We ran HSE06+D3(BJ) on beryllium selenide (space group P-3m1, #164) (remark: doubtful: it includes the strain energy of another functional's geometry) and found that its energy relative to zinc blende is 123.5 meV/atom.